1. orthorhombic Co<sub>3</sub>Mn<sub>5</sub> (space group Cmmm), (110) surface, terminated by 2 Mn over Co and, on the other side, terminated by Co over Mn: r2SCAN mean specific surface energy 2.39 J/m², directionally averaged mean tensile surface stress f 0.7 N/m
2. cubic GaAuTi<sub>6</sub> (space group Pm-3), (111) surface, terminated by half a layer of Au over 3 Ti: r2SCAN work function Φ 3.58 eV
3. Ti3P-type Nb3Si (space group P42/n), dilute Ti solute: r2SCAN (remark: it replaces Nb) E<sub>sol</sub> at the solubility limit 0.33 eV, volume change of the host lattice -1.2 Å³ per solute atom
4. BaLa2NiO5 (space group Immm), (011) surface, ending in half a plane of Ba over O, from the bulk band edges: r²SCAN+U ionisation energy 3.05 eV
5. Cd2P6O17 (space group P21/c), Cl on O's site, site 4e at 0.45 0.64 0.58: r²SCAN with HSE06 band edges (remark: By its imaginary polar vibration the perfect crystal would distort at 0 K, and these numbers are for the undistorted form) no-phonon line energy for hole trapping by the defect in charge state -1 3.44 eV, lattice relaxation energy for hole capture by the -1 charge state 1.77 eV, PL band maximum ħω_max for radiative capture of a VBM hole in charge state -1 1.67 eV, FWHM at 300 K of the luminescence from hole capture by a centre of charge -1 0.80 eV
6. orthorhombic ZrSeS (space group Pmn2<sub>1</sub>): HSE06 calculated monolayer band gap 1.48 eV
7. ThCr2Si2-type Co<sub>2</sub>LaP<sub>2</sub>, (001) surface, terminated by half a layer of La over P: r2SCAN tensile surface stress τ averaged over in-plane directions 1.2 N/m
8. rhombohedral Ti<sub>3</sub>N (space group R-3c), (0001) surface, terminated by half a layer of N over 3 Ti: r2SCAN perpendicular relaxation of the outermost nitrogen atoms away from the slab's central plane -0.28 angstrom
9. ZnBe2S3 (space group Fdd2), interstitial H, in the growth that favours it most: r²SCAN with HSE06 band edges ΔE<sub>f</sub>(q = +1) with the Fermi energy at the VBM 0.42 eV, ΔE<sub>f</sub>(q = 0) with the Fermi energy at the VBM 3.18 eV, ΔE<sub>f</sub>(q = -1) with the Fermi energy at the VBM 4.98 eV
10. Na2SeI6 (space group R-3): r²SCAN+rVV10 electron affinity of an isolated layer 4.69 eV, overall nucleus-to-nucleus thickness of the 2D sheet 3.38 angstrom, lattice strain on going from bulk to free-standing monolayer -0.3 %, stacking period per layer in the parent crystal 6.51 angstrom, shortest distance between atoms in adjacent layers 4.02 angstrom
11. orthorhombic nickel orthovanadate (space group Cmce), (110) surface, terminated by O over half a layer of O and NiVO: r²SCAN+U calculated E<sub>g</sub>(surface) 2.28 eV
12. ZnInGaO4 (space group R3m), Cr on Zn's site: r²SCAN with HSE06 band edges (remark: further charges may be stable) number of unpaired electrons (q = +4) 0.00, number of unpaired electrons (q = +3) 1, number of unpaired electrons (q = +2) 2, number of unpaired electrons (q = +1) 3